Calculations on RuO4 adsorbed on a full inhibitor layer of thiophene (bound by thiophene → C4H3S* + ½ H2; 3.9 per nm²), less one molecule per cell, on clean (100) surface of TiN (1.78 nm² cell) with transition-state theory on r2SCAN+rVV10 (remark: not checked against measurements; its electronic state is in doubt; with estimated vibrations) yield an Arrhenius E_des for intact molecular desorption at 250 °C of 4.83 eV, a log10 of the pre-exponential factor for molecular desorption in s⁻¹ at 250 °C of 17.8, a log10(k_des/s⁻¹) for molecular desorption at 150 °C of -39.8, a log10(k_des/s⁻¹) for molecular desorption at 250 °C of -28.8 and a log10(k_des/s⁻¹) for molecular desorption at 350 °C of -21.3.
Calculations on HfCl4 adsorbed on a full inhibitor layer of trimethoxy(propyl)silane (bound by Si(nPr)(OMe)3 + H* → SiC5H13O2* + CH4O; 2.8 per nm²) on amorphous SiO2 with 4.1 OH per nm² (1.45 nm² cell) with transition-state theory on r2SCAN+rVV10 (remark: not checked against measurements; one patch of a glass that a learned potential made; the slab has a lower form; with estimated vibrations) yield an Arrhenius E_des for intact molecular desorption at 250 °C of 0.96 eV, a log10 of the pre-exponential factor for molecular desorption in s⁻¹ at 250 °C of 19.0, a log10(k_des/s⁻¹) for molecular desorption at 150 °C of 7.6, a log10(k_des/s⁻¹) for molecular desorption at 250 °C of 9.8 and a log10(k_des/s⁻¹) for molecular desorption at 350 °C of 11.3.
With transition-state theory on rev-vdW-DF2//r2SCAN+rVV10, we obtain for MoO2Cl2 adsorbed on a full inhibitor layer of trimethoxy(propyl)silane (bound by Si(nPr)(OMe)3 + H* → SiC5H13O2* + CH4O; 1.6 per nm²) on amorphous Ta2O5 surface bearing 4.7 OH groups per nm² (1.27 nm² cell) (remark: not checked against measurements; one patch of a glass that a learned potential made; the slab has a lower form; with estimated vibrations) an Arrhenius E_des for intact molecular desorption at 400 °C of 0.76 eV, a log10(k_des/s⁻¹) for molecular desorption at 250 °C of 10.5, a log10(k_des/s⁻¹) for molecular desorption at 400 °C of 12.1 and a log10(k_des/s⁻¹) for molecular desorption at 550 °C of 13.2.
With transition-state theory on r2SCAN+rVV10, we obtain for HfCl4 adsorbed on a full inhibitor layer of acetylacetone (enol) (bound by Hacac + NH2* → C5H7O2* + NH3; 3.4 per nm²) on amorphous Si3N4 with 4.3 NH2 and 4.3 NH per nm² (1.16 nm² cell) (remark: not checked against measurements; one patch of a glass that a learned potential made; the slab has a lower form; with estimated vibrations) an Arrhenius E_des for intact molecular desorption at 250 °C of 1.47 eV, a log10 of the pre-exponential factor for molecular desorption in s⁻¹ at 250 °C of 18.8, a log10(k_des/s⁻¹) for molecular desorption at 150 °C of 1.3, a log10(k_des/s⁻¹) for molecular desorption at 250 °C of 4.6 and a log10(k_des/s⁻¹) for molecular desorption at 350 °C of 6.9.